First-principles data

hcp Ba in P63/mmc, (0001) surface plane, 14.2 Å thick film
functional: r²SCAN+D3(BJ)
surface energy: 0.4 J/m2

LaRh2Si2 (lanthanum rhodium silicide) in I4/mmm, (100) surface plane, 8.2 Å thick film
functional: N12
remark: doubtful: it includes the strain energy of another functional's geometry
surface energy: 1.9 J/m2

NiAgCu4Al2 in R3m, (11-20) surface, 8.3 Å film
functional: SG4
remark: doubtful: it includes the strain energy of another functional's geometry
surface energy: 1.6 J/m2

Cd4ZnTe5 (cadmium zinc telluride) in Cm, (010) surface plane, 9.0 Å thick film
functional: PET-MAD-S 1.6 (machine-learned potential)
surface energy: 0.3 J/m2

Co-Ni-Cu compound Co4NiCu in P3m1, (11-20) surface plane, 4.9 Å thick film
functional: vdW-DF
remark: doubtful: it includes the strain energy of another functional's geometry
surface energy: 2.4 J/m2

LiPdH in P4/mmm, (110) surface, 9.7 Å film
functional: PET-MAD-S 1.6 (machine-learned potential)
surface energy: 0.9 J/m2

MgZrNi2 in Fm-3m, (110) surface, 4.4 Å film
functional: r²SCAN
surface energy: 1.6 J/m2

MgPbSnS3 in P3m1, (11-20) surface, 9.9 Å film
functional: r²SCAN
remark: doubtful: it includes the strain energy of another functional's geometry
surface energy: 0.4 J/m2

BaAgCuSb2 (barium silver copper antimonide) in P4/nmm, (100) surface plane, 7.1 Å thick film
functional: PET-OMat-S (machine-learned potential)
surface energy: 0.5 J/m2

Ta2Ni2GeSi in Pmc21, (010) surface, 14.1 Å film
functional: MACE-MPA-0 (machine-learned potential)
surface energy: 2.3 J/m2

AuCoS2 in R-3m, (10-10) surface, 3.8 Å film
functional: r²SCAN
remark: doubtful: it includes the strain energy of another functional's geometry
surface energy: 0.9 J/m2

SrLaO4 (strontium lanthanum oxide) in Cm, (010) surface plane, 8.1 Å thick film
functional: r²SCAN+D3(BJ)-ATM
surface energy: 0.9 J/m2

LaAuAs (lanthanum gold arsenide) in P3m1, (11-20) surface plane, 8.8 Å thick film
functional: MS-PBEl
remark: doubtful: it includes the strain energy of another functional's geometry
surface energy: 0.8 J/m2

Zn2SiO4 in I-42m, (100) surface plane, 7.1 Å thick film
functional: MACE-MPA-0 (machine-learned potential)
surface energy: 0.8 J/m2

Hf4CN in I41md, (110) surface, 8.0 Å film
functional: HSE
remark: doubtful: it includes the strain energy of another functional's geometry
surface energy: 2.6 J/m2

Y-Ru-Zn compound YRuZn2 in I4/mmm, (100) surface plane, 4.0 Å thick film
functional: GGA-PBEsol
surface energy: 1.2 J/m2

Pu in Fddd, (110) surface, 10.3 Å film
functional: SevenNet-l3i5 (machine-learned potential)
surface energy: 0.8 J/m2

L12 Rh3Sc, (311) surface plane, 4.7 Å thick film
functional: HSE
remark: doubtful: it includes the strain energy of another functional's geometry
surface energy: 2.4 J/m2

Nb-In compound Nb3In in P4/mmm, (110) surface plane, 12.0 Å thick film
functional: optB86b-vdW
remark: doubtful: it includes the strain energy of another functional's geometry
surface energy: 2.0 J/m2

SnMnSb2O8 in Cmmm, (010) surface plane, 3.4 Å thick film
functional: LDA
remark: not the ground state; doubtful: it includes the strain energy of another functional's geometry
surface energy: 0.9 J/m2

SrGa6 in P4/nbm, (101) surface, 9.5 Å film
functional: r²SCAN
remark: doubtful: the cells may differ in a second way, such as a distortion that only some of them made, so their differences needn't come from the stated change
surface energy: 0.9 J/m2

Fe2Al in I41/amd, (001) surface, 22.3 Å film
functional: GAM
remark: doubtful: it includes the strain energy of another functional's geometry
surface energy: 2.4 J/m2

Ti-Rh-Cu-Sn compound TiRhCuSn in F-43m, (110) surface plane, 6.6 Å thick film
functional: PET-OMat-S (machine-learned potential)
surface energy: 1.3 J/m2

Pd8Zn2As (palladium zinc arsenide) in Immm, (001) surface plane, 19.7 Å thick film
functional: SG4
remark: doubtful: it includes the strain energy of another functional's geometry
surface energy: 1.6 J/m2